Computed values

When a shorted capacitor of wurtzite Al0.86B0.14N (0001) between Al(111) electrodes (8 cation planes thick, ordered alloy with zigzag chains of the rarer cation, fcc Al strained to fit the film, abrupt single-domain model) is calculated with r2SCAN+rVV10 (remark: this method missed its lab check; the electrode is strained by up to 5.2%; an electrode reconstructed; includes any change in the interface's bonding), the change in the electron barrier on polarization switching (pointing away from the electrode minus toward it) is -0.04 eV and the effective screening length is -0.001 Å.
When Au on Ga's site in beta-Ga2O3 (C2/m) (charge -1, spin 1/2, on the Ga site with 6 O at a mean 2.00 Å, about C1 symmetry, nucleus: Ga with 6 O at 1.94 to 2.10 Å, 3.16 Å from the atom with the most spin) is calculated with PBEsol on HSE06 geometries (remark: the isotropic part lacks core polarization), the isotropic ⁶⁹Ga hyperfine coupling a is -19.8 MHz and the axial ⁶⁹Ga hyperfine coupling b (A∥ = a + 2b) is -0.42 MHz.
We ran PBEsol on HSE06 geometries on an O vacancy with added Cl (charge +1; 2.5 Å into the amorphous InGaZnO4 from the interface; nearest its centre are Cl at 0.0 Å, Zn at 2.4 Å and Ga at 2.7 Å) in a stack of amorphous SiO₂ film on amorphous InGaZnO₄ (remark: atoms' shifts narrowly missed their lab check; one small model of the interface; includes a wider rearrangement of the stack) and found that its initial-state Ga 2p binding-energy shift caused by the defect (one atom 3.5 Å from the defect's centre) is 0.17 eV and its initial-state O 1s binding-energy shift caused by the defect (one atom 3.6 Å from the defect's centre) is 0.08 eV.
When Mo_5 cluster on monolayer MoTe₂ is calculated with r2SCAN+rVV10 (remark: this method missed its lab check; reactions weren't searched for, so a lower one may exist), the energy of a form that breaks surface bonds, relative to the lowest intact form is -9.43 eV.
When a Ga atom (bonded to 4 O; 3.51 Å from the defect) at an O vacancy with one H 2.5 Å away (charge -1; as H on metal; the missing O was bonded to 4 In; the metals nearest to the vacant site are In at 1.9 Å, In at 2.0 Å, In at 2.5 Å, In at 2.7 Å and Ga at 3.6 Å) in low-density a-InGaZnO₄ (ρ = 5.53 g/cm³) is calculated with LAK on r2SCAN geometries (remark: such values missed their lab check; a learned potential made the glass; metals trap two of the electrons, and in HSE06 such forms are almost never as stable as charge +1; includes a lasting rearrangement of the glass), the quadrupole coupling C_Q of ⁷¹Ga is -12.0 MHz.
When HfO₂ (hafnium oxide) (#29) (polar orthorhombic, axes b < c < a, shear on the (110) plane along [001], other stress components relaxed) is calculated with DFT (PBEsol), the true shear stress (at 9.6% shear strain) is 7.54 GPa and the true shear stress (at 10.1% shear strain) is 7.51 GPa.
We ran r2SCAN meta-GGA on an In atom (bonded to 6 O; 3.97 Å from the defect) at interstitial H (charge -1; as H on metal; nearest metals In at 1.8 Å, In at 1.9 Å, In at 2.9 Å, In at 3.0 Å and Ga at 3.7 Å) in a-In-Ga-O (cation ratio In:Ga = 2:1) (remark: such values missed their lab check, which had only other elements; a learned potential made the glass; usually not the lowest form at this charge) and found that its quadrupole coupling C_Q of ¹¹⁵In is 247 MHz and its field-gradient asymmetry η is 0.60.
When Sc in solid solution in Nb₄N₃ (#139) (rich limits from the elemental reference phases or the onset of spontaneous vacancy formation, neglecting secondary compound phases) is calculated with PBEsol on r2SCAN geometries (remark: the same calculation in r2SCAN missed its lab check), the equilibrium activation energy of diffusion by Nb vacancies, from its most stable site (Nb-rich) is 5.90 eV and the equilibrium activation energy of diffusion by Nb vacancies, from its most stable site (N-rich) is 3.87 eV.
We ran rev-vdW-DF2 on Cl loss from adsorbed RhCl₃ to give RhCl₂* and Cl* on the Al/Rh termination of RhAl(110) after preadsorption of 11.9 H atoms nm⁻² (lateral cell area: 1.01 nm²) (remark: this method missed its lab check on clean surfaces' barriers; it may split as it lands) and found that its activation barrier from the adsorbed reactant is 0.57 eV.
When a shorted metal-ferroelectric-metal structure of Pca2_1 HfO₂(001) with Ti-terminated TiN(111) as top and bottom electrodes (8 cation planes thick, rock-salt TiN strained to fit the film, abrupt single-domain model, polarization counted from cubic fluorite, with 1/2 O removed and 1/2 N added for each outermost cation at its top interface, polarized away from the top interface, planes counted from the interface that the polarization points away from) is calculated with r2SCAN+rVV10 (remark: not checked against measurements), the mean cation Bader charge in cation plane 1 is 2.28 e, the mean cation Bader charge in cation plane 2 is 2.65 e, the mean cation Bader charge in cation plane 3 is 2.66 e, the mean cation Bader charge in cation plane 4 is 2.66 e, the mean cation Bader charge in cation plane 5 is 2.66 e and the mean cation Bader charge in cation plane 6 is 2.66 e.
When a surface Zr atom (bonded to 6 O, and to C of the adsorbate; 0.8 Å below the adsorbate-free surface's top heavy atom) beside intact adsorbed InMe3 on pristine monoclinic ZrO₂(1̄11) (at a coverage of 0.75/nm²) is calculated with r2SCAN ΔSCF on r2SCAN+rVV10 geometries (remark: its lab check passed, but had no case like this; its calibration, in a metal, may not carry over; less sure for a transition metal in a compound), the core-level Zr 3d5/2 binding energy (from the vacuum level of the adsorbate-free surface, calibrated to one measured line) is 186.78 eV.
We ran r2SCAN on r2SCAN+rVV10 geometries on a C atom (bonded to 2 F and C, and to O of the surface) of intact adsorbed hexafluorobutadiene on bare MgO(100) (coverage 0.71 per nm²) (remark: at best metastable, as a reacted form is lower; less sure, as electrons probably drifted into a level that the hole pulls down) and found that its Bader charge of C (with the core hole, counting its charge) is 0.51 e and its adsorbate's gain of Bader electrons with the core hole (which overstates the charge transfer) is 0.74.
We ran r2SCAN meta-GGA on an Al vacancy in the near-interface region of SiO₂ on polar-face Al₀.₂₅Ga₀.₇₅N (3.9 Å into the Al₀.₂₅Ga₀.₇₅N from interface 2 (N-face (0001̄) Al₀.₂₅Ga₀.₇₅N against SiO₂), site bonded to 4 N) (remark: one site in one model; not converged with the cell's size; an unsure charge correction; the same calculation in HSE06 missed its lab check) and found that its effective correlation energy U (charge -2) is 0.49 eV.
We ran LAK on r2SCAN geometries on an O atom (bonded to 3 Ga; 2.96 Å from the defect) at interstitial H (charge -1; as a hydroxyl; nearest metals Ga at 2.3 Å, Zn at 2.5 Å, Ga at 2.7 Å, Zn at 2.8 Å and Ga at 2.9 Å) in a-Ga-Zn-O (cation ratio Ga:Zn = 2:1) (remark: such values missed their lab check; a learned potential made the glass; metals trap two of the electrons) and found that its quadrupole coupling C_Q of ¹⁷O is 5.19 MHz.
We ran r2SCAN meta-GGA on an O atom (bonded to 2 Ga and 1 Zn; 3.13 Å from the defect) at an O vacancy (charge 0; the missing O was bonded to 2 Ga and 1 Zn; nearest metals Ga at 1.7 Å, Ga at 1.7 Å, Zn at 2.8 Å, Ga at 3.2 Å and Ga at 3.3 Å) in amorphous In-Ga-Zn-O (In:Ga:Zn = 1:3:2) (remark: such values missed their lab check; a learned potential made the glass) and found that its quadrupole coupling C_Q of ¹⁷O is 4.76 MHz and its field-gradient asymmetry η is 0.29.
We ran r2SCAN ΔSCF on HSE06 geometries on a Si atom (bonded to 2 O at 1.62 to 1.63 Å, 1 N at 1.72 Å and 1 Si at 2.43 Å; 1.2 Å from the defect's centre; 0.2 Å into the amorphous Si3N4 from the interface) at an O vacancy (charge 0; 0.3 Å into the amorphous Si3N4 from the interface) in a stack of SiO₂/Si₃N₄ (remark: atoms' shifts narrowly missed their lab check; one small model of the interface; the frozen core made Si's shifts 12% too large in test molecules) and found that its core-level Si 2p binding-energy shift (relative to the same atom without the defect) is -0.79 eV.